Simulation summary

clean C54 TiSi$_{2}$(001) surface, C atom (bonded to 3 H and C, and to Ti of the surface) of intact adsorbed SiH3(NiPr2), adsorbed at an areal density of 0.64/nm²
functional: RPBE ΔSCF on r2SCAN+rVV10 geometries
remark: its lab check passed, but had no case like this; the thin slab distorts; the surface is metastable, as it has a lower form; a bond of the surface opens
C 1s binding energy (referenced to the Fermi level, calibrated to one measured line): 285.04 eV

MoP (molybdenum phosphide) in P-6m2, Rh solute, chemical potentials bounded by the elemental phases or spontaneous vacancy formation, competing compounds not considered
functional: PBEsol on r2SCAN geometries
remark: not checked against measurements
equilibrium activation energy for diffusion by the interstitial mechanism, relative to its most stable site (Mo-rich limit): 5.30 eV
equilibrium activation energy for diffusion by the interstitial mechanism, relative to its most stable site (P-rich limit): 6.83 eV

layered hexagonal (held flat) AlN with O on 6.25% of anion sites and compensating vacancies on 2.08% of cation sites, clamped to the wurtzite phase's (0001) plane at +3% biaxial strain, Al47N45O3 cell
functional: PBEsol
remark: not checked against measurements
energy relative to the wurtzite film: 165.1 meV per formula unit

CH$_{3}$C adsorbed on the η2-phase CuAl (001) surface, Al/Cu-terminated, in the b < c < a cell setting, lateral cell area: 1.23 nm²
functional: r2SCAN+rVV10//rev-vdW-DF2
remark: not checked against measurements; the surface itself rearranges
adsorbate formation energy averaged over the layer, 4.9 nm⁻², with chemical potentials set by CH$_{4}$(g) and H$_{2}$(g): 2.43 eV
adsorbate formation energy averaged over the layer, 5.7 nm⁻², with chemical potentials set by CH$_{4}$(g) and H$_{2}$(g): 2.51 eV
adsorbate formation energy averaged over the layer, 8.1 nm⁻², with chemical potentials set by CH$_{4}$(g) and H$_{2}$(g): 2.71 eV
adsorbate formation energy averaged over the layer, 8.9 nm⁻², with chemical potentials set by CH$_{4}$(g) and H$_{2}$(g): 2.86 eV

fluorinated In$_{2}$O$_{3}$(111) surface of the bixbyite phase at a F coverage of 3.4 nm⁻², reaction In(OH)2* + F* + H2O(g) → In(OH)3* + HF(g) at a top In atom (originally bonded to 3 O and 3 F), A = 1.78 nm² per surface cell
functional: rev-vdW-DF2//r2SCAN+rVV10
remark: not checked against measurements
reaction energy of the ligand's uptake: 0.23 eV

non-crystalline Ga$_{2}$O$_{3}$, reaction Ga-O + H2 → Ga-H + H-O of one molecule with one Ga-O bond, for one 1.79 Å Ga–O bond chosen for its low-energy transition state, attacked Ga coordinated by 4 O, leaving O by 2 Ga, Ga–O–Ga angle 103°
functional: r2SCAN+rVV10
remark: this method missed its lab check on reaction energies; a learned potential made the glass; other bonds change too; the search is unsure in glasses with a metal; reducing the cations instead may be far more favourable; includes a lasting rearrangement of the glass
reaction energy relative to the gas-phase molecule and the pristine glass (negative = exothermic): -0.29 eV

surface reaction H$_{2}$O_ads → OH_ads + H_ads on Mo(321) with 2.7 × 10¹⁴ cm⁻² of preadsorbed CH$_{2}$CHCH$_{2}$, lateral cell area: 1.11 nm²
functional: harmonic transition-state theory on RPBE//rev-vdW-DF2
remark: any barrier to entering the layer is left out
decadic logarithm of the reactive sticking coefficient at 300 °C in the absence of blocking by the layer: -5.0

cubic zinc telluride, Sb dopant on a Zn site, M$_{tot}$ = 1 μ_B at q = +2, M$_{tot}$ = 0 μ_B at q = +1
functional: HSE06
remark: such values missed their lab check
photoluminescence linewidth at 0 K for recombination of a conduction-band electron with the defect in charge state +2: 0.14 eV

the gas-phase oxidative addition Rh(MeCp) + SiH4 → RhH(MeCp)(SiH3)
functional: ωB97X-D3(BJ)
remark: a species has a lower isomer
charge on the rhodium centre in the product by Hirshfeld partitioning: 0.24 e

6-atom Ir cluster on the bare m-WO$_{3}$(001) surface, not reacted with the substrate
functional: rev-vdW-DF2
remark: the same calculation in r2SCAN+rVV10 missed its lab check
energy of the heaped or upright form relative to the flat-lying form: -2.25 eV

HfO$_{2}$/nitrided SiO$_{2}$/Si(001), Hf atom (bonded to 7 O at 2.02 to 2.55 Å; 1.9 Å into the amorphous HfO2 from the SiO2/HfO2 interface nearest the channel's upper face) in a stack
functional: HSE06
remark: one small model of the interface
q_Hf (IAO, ground state): 1.61 e

a-InGaO (In:Ga = 2:1), O atom (bonded to 1 In and 2 Ga; 2.94 Å from the defect) at interstitial H (charge +1; as a hydroxyl; nearest metals In at 2.5 Å, Ga at 2.6 Å, In at 2.6 Å, Ga at 2.8 Å and In at 2.8 Å)
functional: HSE06 on r2SCAN geometries
remark: such values missed their lab check; a learned potential made the glass
¹⁷O quadrupolar coupling constant C_Q: 6.68 MHz

the aqueous cleavage of the Ga-O bond of Ga(OH)2(H2O)-OSn(OH)3 (a cluster model of an oxide of In, Ga, Zn or Sn, such as IGZO or ITO) by H2O2 (keeping its O-O bond), 3 further explicit waters, etchant at 1 mol/L, a path on which the metal first binds the new group
functional: B3LYP-D4/C-PCM
remark: this method missed its lab check; the metal has fewer neighbors than in many solids, so may react far more easily than its film; the metal may hold too few waters; ωB97M-V's barriers on metals are below measured ones; forms with a further bridge, which can be much lower, were left out
Gibbs free energy increase at 25 °C between the two points that define the ωB97M-V barrier: 42.9 kJ/mol

amorphous SiO2 with 4.1 OH per nm², loss peak (mostly the Si-O stretch of O bonded to Hf and Si) in the infrared difference spectrum (after less before, reacting groups only, field normal to the surface, 20 cm-1 line width) of the step (O)2Hf(NEtMe)2* + H2O → (O)2Hf(NEtMe)(OH)* + HNEtMe (earlier: Hf(NEtMe)4 binds at O-H and loses NEtMe as HNEtMe, then the grafted group loses NEtMe as HNEtMe to another O-H), 1.5 nm² cell
functional: r2SCAN+rVV10
remark: not checked against measurements; one small patch, and a learned potential made the glass; the product may have lower forms
loss of infrared intensity per cell, expressed as that of a single line of equal height: 43 km/mol

reaction Ru(C2H5)Cp(CO)2* → Ru(C2H4)Cp(CO)2* + H* on Ru(0001)
functional: harmonic transition-state theory on optB88-vdW//rev-vdW-DF2
remark: the same calculation in rev-vdW-DF2 missed its lab check on barriers; a ligand is bound by another atom than usual; an adsorbate's ring lies on the surface, and has nearly left its metal
log₁₀(k_−1/s⁻¹), reverse step, per site with θ = 1 for each reacting adsorbate, T = 300 °C: -6.2

*SiF$_{2}$CH$_{3}$ decomposition to *CH$_{3}$ + *SiF$_{2}$ over the Ni/Si-terminated (010) facet of NiSi (lattice constants b < a < c)
functional: harmonic transition-state theory on optB88-vdW//rev-vdW-DF2
remark: the same calculation in rev-vdW-DF2 missed its lab check on barriers
log10(k$_{f}$/s⁻¹) at 200 °C: 2.0
log10(k$_{f}$/s⁻¹) at 300 °C: 3.8
log10(k$_{f}$/s⁻¹) at 400 °C: 5.0
log₁₀(k_−1/s⁻¹), reverse step, per site with θ = 1 for each reacting adsorbate, T = 300 °C: 1.6

an extra P atom in amorphous W36Si14N50, relaxed from the largest voids, mean over sites
functional: RPBE on r2SCAN geometries
remark: the same calculation in r2SCAN missed its lab check; a learned potential made the glass; some hops end in hardly any well; some hops don't start from their lowest state; the glass settled further at some sites; single hops understate the barrier to diffusion
lowest single-hop migration barrier: 1.24 eV
E$_{sol}$ at the TS of the minimum-barrier hop (vs. bulk P): 1.65 eV

4H-SiC in P63mc, Ga on Si's site next to O on C's site, 4H polytype, charge 0, spin 1/2, on the hexagonal site of Si and the quasi-cubic site of C, about C1 symmetry, nucleus: Si with 4 C at 1.84 to 1.89 Å, 3.15 Å from the atom with the most spin
functional: HSE06
remark: the isotropic part lacks core polarization
smallest-magnitude principal value of the ²⁹Si hyperfine tensor: -77.5 MHz
²⁹Si A-tensor principal component of second-largest magnitude: -77.8 MHz
largest-magnitude principal component of A(²⁹Si): -82.5 MHz

isolated Mo adatom on 2 ML of pseudomorphic Cu on Pt(111)
functional: r2SCAN+rVV10
remark: this method missed its lab check on metal adatoms; the adatom is metastable, as it's lower once it enters or rearranges the surface; it's partly embedded in the top layer; the program warned about an electronic state; functionals disagree on its spin; the slab's magnetism may be an artefact; the added element's arrangement is assumed
E$_{ad}$, free-atom reference (negative for exothermic adsorption): -2.923 eV

third intermediate in the aqueous cleavage of the Si-O bond of SiF3-OHf(OH)3 (a cluster model of a silicate of Hf) by water (helped by H3PO4), 3 further explicit waters, etchant at 1 mol/L, associative path; at this point: adduct
functional: ωB97M-V/SMD//B3LYP-D4
Si–O(leaving group) Wiberg bond index: 0.49
IAO partial charge of the central Si: 1.95 e
net atomic charge of the leaving O from IAO population analysis: -0.83 e

wurtzite aluminum nitride, Ca-Mg pair (Ca$_{\mathrm{Al}}$–Mg$_{\mathrm{Al}}$), charge +1, spin 3/2, about Cs symmetry, nucleus: Al with 4 N at 1.86 to 1.89 Å, 1.86 Å from the atom with the most spin, mean of 2 alike
functional: HSE06
remark: a state with opposed spins is lower; the ground state is unsure; the isotropic part lacks core polarization
²⁷Al isotropic hyperfine coupling constant: -8.94 MHz
²⁷Al anisotropic hyperfine constant b (A∥ = a + 2b): 0.28 MHz

MoC in P-6m2, Ti migration by the vacancy mechanism, on Mo's site, paired with a vacancy of Mo, rich limits set by the pure elements or spontaneous vacancies, ignoring other compounds
functional: PBEsol on r2SCAN geometries
remark: the same calculation in r2SCAN missed its lab check; diffusion in real samples may be far faster
Q with thermal equilibrium vacancies (Mo-rich limit): 9.14 eV
Q with thermal equilibrium vacancies (C-rich limit): 8.69 eV

HfC (hafnium carbide) in Fm-3m, [111] tensile deformation with full transverse and shear relaxation
functional: r²SCAN
Hf-C bond length (most elongated bond of this type) under a tensile strain of 12.5%: 2.395 angstrom
Hf-C bond length (most elongated bond of this type) under a tensile strain of 15%: 2.412 angstrom

amorphous InGaZnO$_{4}$ slab bearing 6.9 OH per square nanometer of surface, band of the In-O stretch of O bonded to Ga, In and Sn (mixed with the Sn-O stretch of O bonded to Ga, In and Sn; one mode per cell) at the reacting site before the step O-SnMe3* + H2O → O-SnMe2(OH)* + CH4 (earlier: SnMe4 binds at O-H and loses Me as CH4), A$_{cell}$ = 1.2 nm²
functional: PBEsol
remark: one small patch, and a learned potential made the glass
average length of the stretching bonds: 2.155 angstrom

monoclinic HfO2 in P21/c, Lu on Hf's site next to Si on Hf's site, charge 0, spin 1/2, about C1 symmetry, nucleus: Hf with 7 O at 2.02 to 2.32 Å, 2.11 Å from the atom with the most spin
functional: PBEsol on HSE06 geometries
remark: a lower, rearranged state exists
spin density integrated over the atom's Voronoi cell: 0.000 electrons

orthorhombic-phase (100) Hf$_{0.5}$Zr$_{0.5}$O$_{2}$ on top of a-SiO$_{2}$, O vacancy with added 2 H (charge +4; 0.4 Å into the amorphous SiO2 from the interface; nearest its centre are O at 0.6 Å, H at 1.2 Å and Si at 1.2 Å) in a stack
functional: PBEsol on HSE06 geometries
remark: atoms' shifts narrowly missed their lab check; one small model of the interface; the alloy is an ordered stand-in; the passivant doesn't stay bonded at the defect
defect-induced O 1s BE shift in the initial-state approximation (one atom, 0.6 Å from the defect center): 2.40 eV
defect-induced Si 2p BE shift in the initial-state approximation (one atom, 1.2 Å from the defect center): 1.49 eV
defect-induced O 1s BE shift in the initial-state approximation (one atom, 2.0 Å from the defect center): 1.15 eV
initial-state ΔBE(O 1s) due to the defect (avg. of 2 atoms, 2.4 Å from defect center): 1.19 eV
defect-induced Zr 3d BE shift in the initial-state approximation (one atom, 2.6 Å from the defect center): 1.30 eV
defect-induced Hf 4f BE shift in the initial-state approximation (one atom, 2.7 Å from the defect center): 0.86 eV

CN adsorbed on Al/Cu-terminated θ-CuAl$_{2}$(101)
functional: RPBE//rev-vdW-DF2
remark: the same calculation in rev-vdW-DF2 missed its lab check
formation energy relative to CH$_{4}$(g), NH$_{3}$(g) and H$_{2}$(g): 2.80 eV

bare wurtzite ZnO(10-10), Cl atom (in Cl2Ti; bonded to Ti, and to 2 Zn of the surface) of the adsorbed product of the step TiCl3* → TiCl2* + Cl* (earlier: TiCl4 dissociates at its bond to Cl), coverage 0.75 per nm²
functional: PBEsol ΔSCF on r2SCAN+rVV10 geometries
remark: its lab check passed, but had no case like this; the product may have lower forms
Cl 2p3/2 binding energy (referenced to the vacuum level of the adsorbate-free surface, calibrated to one measured line): 204.61 eV

N$_{2}$O* → N$_{2}$* + O* on Cp-precovered Rh(111) (1.9 Cp/nm²), lateral cell area: 1.57 nm²
functional: rev-vdW-DF2
remark: this method missed its lab check on clean surfaces' barriers; the clean surface's cell may differ in width
change in apparent activation energy relative to the clean surface, both measured from the gas phase: -0.30 eV

alpha-alumina, Os dopant on an Al site, spin-1/2 center with charge -2 and roughly C1 symmetry
functional: r2SCAN on HSE06 geometries
remark: this charge is never the stable one
integrated spin density summed over all Al sites: 0.04 electrons
integrated spin density summed over all O sites: 0.29 electrons
integrated spin density summed over all Os sites: 0.67 electrons

Ar at the coincidence-site interface joining Mo(001) to TiN(001), most compressed Mo site, solute density 1/0.79 nm⁻², coincidence cell 8:9, twist 45°, ε(TiN) = -0.7%, -0.7%
functional: r²SCAN
remark: not checked against measurements; an idealized interface, with no sites tried inside the TiN
solute segregation energy, referenced to a substitutional site in bulk Mo (negative values favour segregation): -2.34 eV

amorphous Si3N4 with 4.3 NH2 and 4.3 NH per nm², etch step (*N)2Si(OH)2 + H2O(g) + H2O(g) → (*N)Si(OH)3 + *NH + H2O(g) (H2O breaking the Si-N back bond, with a second H2O as the proton's relay; once the site has reacted with 1 H2O), at the Si that starts bonded to O at 1.63, O at 1.66, N at 1.75 and N at 1.79 Å, whose 1.75 Å bond breaks, 1.16 nm² cell
functional: r2SCAN+rVV10
remark: this method missed its lab check on barriers; its edge-sharing tetrahedra may be unusually reactive; one patch of a glass that a learned potential made; one site of one small amorphous model; the surface is metastable, as it has a lower form
reaction barrier measured from the adsorbed initial state: 1.88 eV
transition-state energy relative to the separated reactants: 0.58 eV
transition-state energy relative to the adsorbed products: 0.55 eV